crystal  symmetry  functional  result
NiPd4Cu5  P4/mmm, #123  r2SCAN  minimum nickel–copper bond distance d_min 2.45 Å; minimum palladium–copper bond distance d_min 2.58 Å
Na2InF5  Cmcm, #63  r2SCAN  B/G 2.94; longitudinal sound velocity 4.23 km s⁻¹; transverse acoustic velocity 2.05 km s⁻¹; average elastic wave velocity v_m 2.30 km s⁻¹; Θ_D 271 K; glass limit of κ_lat 0.73 W m⁻¹ K⁻¹
Ca2Ag3Ga2  C2/m, #12  r2SCAN  stiffness matrix element C46 0.0 GPa
Ca2ZrVO6  P21/c  HSE06  highest V on-site moment magnitude within atom-centered spheres 0.79 μ_B
C10H7ClN2  P21/c  r2SCAN+rVV10  electron occupation of the 2p subshell per carbon atom 2.7; centre of gravity of the occupied C 2p states with respect to the top of the valence band -5.36 eV; electron occupation of the 1s subshell per hydrogen atom 0.6; centre of gravity of the occupied H 1s states with respect to the top of the valence band -6.63 eV; electron occupation of the 2p subshell per nitrogen atom 3.5; centre of gravity of the occupied N 2p states with respect to the top of the valence band -4.98 eV
BaFe3Ge2  P63/mmc  r2SCAN  unsigned quadrupole coupling constant (QCC) of Ge 1.80 MHz; highest Ge NQR frequency 0.299 MHz
CaGe4O9  C2, #5  GW (G₀W₀@r2SCAN)  computed energy gap 6.11 eV
Pt3Cu2Ag  P-3m1, #164  r2SCAN  ε_2 at 3 eV excluding the intraband (Drude) term 10; ε_2 at 5 eV excluding the intraband (Drude) term 5.1